Computed values

B3 aluminium arsenide, substitutional C impurity at the As site (C_{As}), charge state -1, free-carrier scattering neglected, defect concentration 1 × 10²⁰ cm⁻³, T = 300 K, RTA
functional: HSE06 (partly with r2SCAN force constants) + T-matrix and Boltzmann transport
remark: the same calculation in r2SCAN missed its lab check on dopants that give free carriers; the defect's scattering is probably a little low
frequency up to which the spectral thermal conductivity integrates to 50% of κ_lat: 1.7 THz
Λph at 50% cumulative κph: 420 nm

gaseous AlMe(nPr), name: methyl(propyl)aluminium
functional: ωB97M-V//ωB97X-D3(BJ)
remark: not checked against measurements
IP_vert: 6.67 eV
vertical electron affinity: 0.59 eV
adiabatic electron affinity EA_ad: 1.02 eV
anion vertical electron detachment energy (VEDE): 1.22 eV

SiO2(101) in the α-cristobalite phase functionalized with Si-H groups at 4.9 nm⁻², HfCl4 adsorbed, 1.63 nm² surface unit cell
functional: ωB97M-V//r2SCAN+rVV10
remark: not checked against measurements
molecular adsorption energy (negative if bound): -0.45 eV

Ta substituting for Ti at the (011) twin boundary in C54 TiSi2, one solute atom per 1.13 nm², with a the shortest axis and c the longest
functional: r²SCAN
remark: not checked against measurements
E_seg,min (from a substitutional site in bulk TiSi2, negative if bound): 0.07 eV

Mo(110)-supported Pt4 cluster, unreacted with the surface
functional: PBEsol
remark: the same calculation in r2SCAN+rVV10 missed its lab check
energy of the heaped or upright form less the flat-lying form: 2.19 eV

diamond-cubic germanium (space group Fd-3m, no. 227), substitutional C adjacent to substitutional As (C_{Ge}–As_{Ge}), defect charge -1, lattice constants taken from experiment
functional: r²SCAN
remark: such values missed their lab check; one k-point can split like atoms by about 0.3 eV
initial-state chemical shift of the Ge 2p binding energy with respect to the defect-free host, averaged over 3 atoms located 2.6 Å from the center of the defect: -0.19 eV
initial-state chemical shift of the Ge 2p binding energy with respect to the defect-free host, averaged over 3 atoms located 3.4 Å from the center of the defect: -0.09 eV
initial-state chemical shift of the Ge 2p binding energy with respect to the defect-free host, averaged over 5 atoms located 3.9 Å from the center of the defect: -0.12 eV
initial-state chemical shift of the Ge 2p binding energy with respect to the defect-free host, averaged over 3 atoms located 4.7 Å from the center of the defect: -0.38 eV
initial-state chemical shift of the Ge 2p binding energy with respect to the defect-free host, averaged over 2 atoms located 4.9 Å from the center of the defect: -0.23 eV
initial-state chemical shift of the Ge 2p binding energy with respect to the defect-free host, averaged over 3 atoms located 5.4 Å from the center of the defect: -0.25 eV

gaseous NiOF⁻, triplet, anion of: fluorooxonickel
functional: ωB97X-D3(BJ)
r(Ni-O): 1.639 Å
r(Ni-F): 1.802 Å
F–Ni–O interatomic angle: 180 degrees

gaseous TiCl3(NEtMe), name: trichloro(ethylmethylamido)titanium
functional: binary-encounter-Bethe (BEB) theory on Hartree-Fock orbitals with an ωB97M-V threshold
remark: not checked against measurements; Hartree-Fock's electronic state may differ from DFT's
total electron impact ionisation cross-section at 10 eV: 0.0883 Å²
total electron impact ionisation cross-section at 12 eV: 0.359 Å²
total electron impact ionisation cross-section at 15 eV: 2.04 Å²
total electron impact ionisation cross-section at 20 eV: 6.96 Å²
total electron impact ionisation cross-section at 30 eV: 14.0 Å²
total electron impact ionisation cross-section at 50 eV: 20.1 Å²

gaseous CuHF, name: fluorohydridocopper
functional: B2GP-PLYP-D3(BJ)//ωB97X-D3(BJ)
remark: not checked against measurements
IP_vert: 11.77 eV
adiabatic IP (cation undergoes rearrangement): 6.61 eV
vertical electron affinity: 3.54 eV
adiabatic electron affinity EA_ad: 3.56 eV
anion vertical electron detachment energy (VEDE): 3.68 eV

the reaction CH3CH2OH* → CH3CH2O* + H* on Rh(111) precovered with 9.9 CO per nm², 1.01 nm² cell
functional: optB88-vdW//rev-vdW-DF2
remark: not checked against measurements
ΔE of reaction with adsorbates at infinite separation: 0.45 eV

I-covered Cu(100) at a coverage of 3.9 I atoms/nm², starting from the clean surface, reaction I(g) → I(surface), surface unit cell of 1.01 nm²
functional: rev-vdW-DF2//r2SCAN+rVV10
remark: r2SCAN+rVV10 missed its lab check
mean reaction energy between zero coverage and this coverage: -3.06 eV

amorphous In-Zn oxide (In:Zn = 2:1), In atom (neighbours O at 2.10, 2.12, 2.12 and 2.18 Å; H at 1.75 Å; nearest metal In at 3.22 Å; 1.75 Å from the defect) at interstitial H (charge -1; as H on metal; nearest metals In at 1.8 Å, In at 1.9 Å, Zn at 2.9 Å, In at 3.0 Å and Zn at 3.4 Å)
functional: LAK on r2SCAN geometries
remark: such values missed their lab check, which had only other elements; a learned potential made the glass; usually not the lowest form at this charge; the sign means little, as η is near 1
nuclear quadrupole interaction constant C_Q(¹¹⁵In): -273 MHz
η (EFG): 0.93

the reaction SiH3CH3* → CH3* + SiH3* on Si-terminated tetragonal WSi2(112)
functional: RPBE//rev-vdW-DF2
remark: the reactant is unbound in this method, so this means little
forward barrier Ea,fwd, referenced to the adsorbed reactant: 1.45 eV

gas-phase dissociative ionization e⁻ + Si(O)MeF → Si(O)Me⁺ + F + 2 e⁻
functional: ωB97M-V//ωB97X-D3(BJ)
remark: not checked against measurements
thermodynamic energy threshold E_thr at 0 K: 14.52 eV

Ru (space group P63/mmc), prismatic ⟨a⟩ edge dislocation, Burgers vector 1/3⟨11-20⟩, line along [0001], glide plane (1-100), dipole array with cores 21 Å apart
functional: PBEsol
remark: not checked against measurements; includes a splitting whose width the cell sets
Ec at r0 = b: 0.561 eV/Å

gaseous HfCl3(NH2), name: amidotrichlorohafnium
functional: ωB97M-V without VV10//ωB97X-D3(BJ)
remark: not checked against measurements
isotropic static electronic polarizability: 13.3 Å3

superlattice of alternating (100) layers of anatase TiO2 and HfO2, 1 + 1 cation planes per period, cell relaxed to zero stress, P21/m
functional: HSE06 on r2SCAN+rVV10 geometries
remark: not checked against measurements
computed bandgap energy: 4.1 eV

diffusion of the Al self-interstitial along the Σ5 (310)[001] symmetric tilt grain boundary in CsCl-type RuAl
functional: r²SCAN
remark: not checked against measurements; may depend on the cell's width
migration energy along [1-30]: 2.89 eV

gas-phase dissociative ionization e⁻ + ZnMe(dmae) → Zn(dmae)⁺ + CH3 + 2 e⁻, dmae: 2-dimethylaminoethoxo
functional: r2SCAN-D4//ωB97X-D3(BJ)
remark: not checked against measurements
thermodynamic energy threshold E_thr at 0 K: 9.65 eV

an adatom of Ge on free-standing monolayer 2H-WSe2
functional: r2SCAN+rVV10+SOC
remark: such values missed their lab check
double donor level (2+/+) above Ev: -0.46 eV
double donor level (2+/+) below Ec: 1.88 eV
(+2/+1) transition level referenced to vacuum: -5.55 eV
donor level (+/0) above Ev: 0.18 eV
donor level (+/0) below Ec: 1.23 eV
(+1/0) transition level referenced to vacuum: -4.91 eV

c-elemental silicon, Sn–vacancy pair (Vac_{Si}–Sn_{Si}), total magnetization (μB): 2 for q = 0, 1 for q = -1
functional: r²SCAN
remark: it has rearranged away from the named sites; the spin is unsure
mass-weighted atomic displacement between the relaxed 0 and -1 charge states: 0.60 amu^½ Å
largest shift in atomic position between the relaxed 0 and -1 charge states: 0.04 Å

MnP-type nickel monosilicide (space group Pnma, no. 62), r²SCAN geometry, b < a < c setting
functional: PBEsol + Boltzmann transport with a constant mean free path
remark: not checked against measurements
orbital magnetoresistance with the field perpendicular to the current (three-axis average, field × mean free path = 100 T nm): 1.2 %
orbital magnetoresistance with the field perpendicular to the current (three-axis average, field × mean free path = 1000 T nm): 26 %
relative resistivity change from orbital motion in a longitudinal magnetic field, averaged over three axes at Bℓ = 100 T nm: 0.38 %
relative resistivity change from orbital motion in a longitudinal magnetic field, averaged over three axes at Bℓ = 1000 T nm: 8.7 %

OH-functionalized 4H-SiC(0001) with one group per top-layer Si atom, band of the umbrella of CH3 bonded to Si (3 modes per cell) at the reacting site after the step O-H* + SiMe3(NMe2) → O-SiMe3* + HNMe2, 1.0 nm² supercell
functional: r2SCAN+rVV10
remark: not checked against measurements; an idealized termination; the product may have lower forms
IR intensity per cell from the dynamic dipole normal to the surface: 32 km/mol

hydroxylated α-Al2O3(0001), with 15.3 bridging OH per nm², O atom (in CH3O3S, which has no bond to the surface; bonded to S; accepting an H bond from O; one of 2 alike) of reacted MeSO3H (split into CH3O3S (with no bond to the surface) and H (on O)), coverage 0.73 per nm²
functional: PBEsol ΔSCF on r2SCAN+rVV10 geometries
remark: its lab check passed, but had no case like this; other products may be lower
O 1s BE (vs. E_vac of the adsorbate-free surface, one-point calibration to experiment): 535.96 eV
O 1s binding energy shift relative to the substrate peak: 1.62 eV